DFT results

K2MnCl4Br2 (I4/mmm), (101) surface, 5.7 Å film
functional: r2SCAN+rVV10
conduction band minimum below the vacuum level: 5.57 eV

ScBiO$_{3}$ (P2$_{1}$/c), (010)-oriented surface, 11.1 Å film
functional: DFT-r2SCAN
conduction band minimum below the vacuum level: 3.30 eV